Computed values

Calculations on Zn10NiSi9P20 (I-4, tetragonal) with DFT (r2SCAN) yield a bulk modulus of 92 GPa.